{"formula": "TaNbNiPt", "sg": "P4mm", "xc": "DFT (r2SCAN)", "shear modulus [GPa]": 79.4, "Young's modulus [GPa]": 213, "Poisson ratio": 0.34, "density [g/cm³]": 14.1, "hydrostatic bulk modulus [GPa]": 226, "universal anisotropy index": 1.0}
{"formula": "Mn2AgZn9", "sg": "P4/mmm", "xc": "DFT (r2SCAN)", "shear modulus [GPa]": 45.3, "Young's modulus [GPa]": 118, "Poisson ratio": 0.30, "density [g/cm³]": 7.85, "hydrostatic bulk modulus [GPa]": 97.0, "universal anisotropy index": 1.0}
{"formula": "Ag4SbSe5", "sg": "I4/m", "xc": "DFT (r2SCAN)", "shear modulus [GPa]": 23.6, "Young's modulus [GPa]": 63.5, "Poisson ratio": 0.35, "density [g/cm³]": 7.24, "hydrostatic bulk modulus [GPa]": 67.9, "universal anisotropy index": 0.56}
{"formula": "Ca3Zr2SnN6", "sg": "C2/m", "xc": "DFT (r2SCAN)", "shear modulus [GPa]": 115, "Young's modulus [GPa]": 281, "Poisson ratio": 0.22, "density [g/cm³]": 5.28, "hydrostatic bulk modulus [GPa]": 167, "universal anisotropy index": 0.06}
{"formula": "L21 GaTaFe2", "xc": "DFT (r2SCAN)", "shear modulus [GPa]": 98.8, "Young's modulus [GPa]": 246, "Poisson ratio": 0.24, "density [g/cm³]": 11.3, "hydrostatic bulk modulus [GPa]": 160, "universal anisotropy index": 0.49}
{"formula": "Ag5Pt", "sg": "#123", "xc": "DFT (r2SCAN)", "shear modulus [GPa]": 35.4, "Young's modulus [GPa]": 96.8, "Poisson ratio": 0.37, "density [g/cm³]": 12.1, "hydrostatic bulk modulus [GPa]": 122, "universal anisotropy index": 1.2}
{"formula": "AgTeOF3", "sg": "P42/n", "xc": "DFT (r2SCAN)", "shear modulus [GPa]": 12.7, "Young's modulus [GPa]": 34.4, "Poisson ratio": 0.36, "density [g/cm³]": 5.77, "hydrostatic bulk modulus [GPa]": 39.6, "universal anisotropy index": 0.28}
{"formula": "Ba3CaAu4", "sg": "P4/mmm", "xc": "DFT (r2SCAN)", "shear modulus [GPa]": 16.5, "Young's modulus [GPa]": 43.3, "Poisson ratio": 0.32, "density [g/cm³]": 8.71, "hydrostatic bulk modulus [GPa]": 39.4, "universal anisotropy index": 0.15}
{"formula": "CaGe2", "sg": "P-3m1", "xc": "DFT (r2SCAN)", "shear modulus [GPa]": 42.4, "Young's modulus [GPa]": 102, "Poisson ratio": 0.20, "density [g/cm³]": 4.34, "hydrostatic bulk modulus [GPa]": 56.9, "universal anisotropy index": 0.12}
{"formula": "PtIrZr2", "sg": "#38", "xc": "DFT (r2SCAN)", "shear modulus [GPa]": 46.4, "Young's modulus [GPa]": 128, "Poisson ratio": 0.38, "density [g/cm³]": 12.6, "hydrostatic bulk modulus [GPa]": 173, "universal anisotropy index": 1.9}
{"formula": "C24H18Cl4Mn2N12", "sg": "#2", "xc": "r2SCAN+rVV10", "shear modulus [GPa]": 4.7, "Young's modulus [GPa]": 12.9, "Poisson ratio": 0.36, "density [g/cm³]": 1.76, "hydrostatic bulk modulus [GPa]": 14.2, "universal anisotropy index": 2.6}
{"formula": "rock-salt lead monoselenide", "xc": "r2SCAN+rVV10", "shear modulus [GPa]": 30.5, "Young's modulus [GPa]": 77.2, "Poisson ratio": 0.26, "density [g/cm³]": 8.21, "hydrostatic bulk modulus [GPa]": 54.4, "universal anisotropy index": 2.2, "expt.": "shear modulus 25.4 GPa, Young's modulus 66.9 GPa (clausthalite), Poisson's ratio 0.28, density 8.15 g/cm³ (300 K), bulk modulus 54.1 GPa (298 K)"}
{"formula": "CdCuDy", "sg": "#189", "xc": "DFT (r2SCAN)", "shear modulus [GPa]": 32.8, "Young's modulus [GPa]": 86.6, "Poisson ratio": 0.32, "density [g/cm³]": 9.16, "hydrostatic bulk modulus [GPa]": 80.4, "universal anisotropy index": 1.0}
{"formula": "Pt4Co3W2", "sg": "#12", "xc": "DFT (r2SCAN)", "shear modulus [GPa]": 118, "Young's modulus [GPa]": 308, "Poisson ratio": 0.31, "density [g/cm³]": 17.6, "hydrostatic bulk modulus [GPa]": 264, "universal anisotropy index": 0.76}
{"formula": "Sn6Te5Se", "sg": "#12", "xc": "r2SCAN+rVV10", "shear modulus [GPa]": 31.1, "Young's modulus [GPa]": 76.7, "Poisson ratio": 0.23, "density [g/cm³]": 6.41, "hydrostatic bulk modulus [GPa]": 47.7, "universal anisotropy index": 2.4}
{"formula": "Bi2La4S9", "sg": "#62", "xc": "r2SCAN+rVV10", "shear modulus [GPa]": 32.9, "Young's modulus [GPa]": 86.0, "Poisson ratio": 0.31, "density [g/cm³]": 5.67, "hydrostatic bulk modulus [GPa]": 73.4, "universal anisotropy index": 0.17}
{"formula": "B2 ZnY", "xc": "DFT (r2SCAN)", "shear modulus [GPa]": 37.6, "Young's modulus [GPa]": 94.8, "Poisson ratio": 0.26, "density [g/cm³]": 5.65, "hydrostatic bulk modulus [GPa]": 65.6, "universal anisotropy index": 0.53, "expt.": "bulk modulus 62 GPa"}
{"formula": "CuP4Se3Cl", "sg": "#14", "xc": "r2SCAN+rVV10", "shear modulus [GPa]": 7.1, "Young's modulus [GPa]": 18.5, "Poisson ratio": 0.31, "density [g/cm³]": 3.53, "hydrostatic bulk modulus [GPa]": 16.3, "universal anisotropy index": 6.1}
{"formula": "Ni2RhPd", "sg": "P4/mmm", "xc": "DFT (r2SCAN)", "shear modulus [GPa]": 94.3, "Young's modulus [GPa]": 246, "Poisson ratio": 0.31, "density [g/cm³]": 10.7, "hydrostatic bulk modulus [GPa]": 212, "universal anisotropy index": 0.62}
{"formula": "high-temperature hexagonal barium aluminum oxide", "xc": "DFT (r2SCAN)", "shear modulus [GPa]": 40.1, "Young's modulus [GPa]": 105, "Poisson ratio": 0.31, "density [g/cm³]": 4.07, "hydrostatic bulk modulus [GPa]": 92.9, "universal anisotropy index": 0.72, "expt.": "BaAl2O4 (P63): density 3.99 g/cm³"}
{"formula": "PtFe4Cr", "sg": "#216", "xc": "DFT (r2SCAN)", "shear modulus [GPa]": 96.6, "Young's modulus [GPa]": 242, "Poisson ratio": 0.25, "density [g/cm³]": 10.1, "hydrostatic bulk modulus [GPa]": 163, "universal anisotropy index": 0.37}
{"formula": "6H-plumbous iodide", "xc": "r2SCAN+rVV10", "shear modulus [GPa]": 6.9, "Young's modulus [GPa]": 17.8, "Poisson ratio": 0.29, "density [g/cm³]": 6.02, "hydrostatic bulk modulus [GPa]": 14.2, "universal anisotropy index": 0.18, "expt.": "PbI2 (2H, P-3m1): density 6.16 g/cm³; PbI2 (CdI2 type, P-3m1): shear modulus 6.59 GPa (298 K, Hill average from single-crystal constants, Brillouin scattering), Poisson's ratio 0.313 (298 K, Hill average of single-crystal elastic constants, Brillouin scattering), bulk modulus 14.71 GPa (298 K, isothermal, Hill average of single-crystal elastic constants, Brillouin scattering)"}
{"formula": "Au6Ba2Si3", "sg": "#189", "xc": "DFT (r2SCAN)", "shear modulus [GPa]": 20.9, "Young's modulus [GPa]": 57.6, "Poisson ratio": 0.37, "density [g/cm³]": 10.5, "hydrostatic bulk modulus [GPa]": 75.8, "universal anisotropy index": 1.8}
{"formula": "bismuth octaborate", "sg": "#4", "xc": "DFT (r2SCAN)", "shear modulus [GPa]": 21.3, "Young's modulus [GPa]": 51.3, "Poisson ratio": 0.20, "density [g/cm³]": 4.10, "hydrostatic bulk modulus [GPa]": 16.0, "universal anisotropy index": 13}
{"formula": "Mn2FeIr9", "sg": "P4/mmm", "xc": "DFT (r2SCAN)", "shear modulus [GPa]": 165, "Young's modulus [GPa]": 416, "Poisson ratio": 0.26, "density [g/cm³]": 18.9, "hydrostatic bulk modulus [GPa]": 292, "universal anisotropy index": 0.50}
{"formula": "indium(II) sulfide", "sg": "#58", "xc": "DFT (r2SCAN)", "shear modulus [GPa]": 19.5, "Young's modulus [GPa]": 47.2, "Poisson ratio": 0.21, "density [g/cm³]": 4.91, "hydrostatic bulk modulus [GPa]": 19.8, "universal anisotropy index": 3.7, "expt.": "density 5.18 g/cm³"}
{"formula": "Pt2Rh6Nb", "sg": "#12", "xc": "DFT (r2SCAN)", "shear modulus [GPa]": 137, "Young's modulus [GPa]": 352, "Poisson ratio": 0.29, "density [g/cm³]": 14.1, "hydrostatic bulk modulus [GPa]": 273, "universal anisotropy index": 0.40}
{"formula": "Pt6NiW", "sg": "#139", "xc": "DFT (r2SCAN)", "shear modulus [GPa]": 84.5, "Young's modulus [GPa]": 230, "Poisson ratio": 0.36, "density [g/cm³]": 19.9, "hydrostatic bulk modulus [GPa]": 271, "universal anisotropy index": 0.44}
{"formula": "CsCl-type TlCa", "xc": "DFT (r2SCAN)", "shear modulus [GPa]": 20.0, "Young's modulus [GPa]": 50.9, "Poisson ratio": 0.27, "density [g/cm³]": 7.08, "hydrostatic bulk modulus [GPa]": 36.9, "universal anisotropy index": 1.8}
{"formula": "GaNi2La", "sg": "#59", "xc": "DFT (r2SCAN)", "shear modulus [GPa]": 21.7, "Young's modulus [GPa]": 60.1, "Poisson ratio": 0.38, "density [g/cm³]": 7.44, "hydrostatic bulk modulus [GPa]": 86.6, "universal anisotropy index": 6.7}
{"formula": "DyCoC2", "sg": "Amm2", "xc": "DFT (r2SCAN)", "shear modulus [GPa]": 105, "Young's modulus [GPa]": 264, "Poisson ratio": 0.26, "density [g/cm³]": 8.61, "hydrostatic bulk modulus [GPa]": 175, "universal anisotropy index": 0.42}
{"formula": "RhFeMnSi", "sg": "#216", "xc": "DFT (r2SCAN)", "shear modulus [GPa]": 92.1, "Young's modulus [GPa]": 237, "Poisson ratio": 0.29, "density [g/cm³]": 8.23, "hydrostatic bulk modulus [GPa]": 184, "universal anisotropy index": 0.58}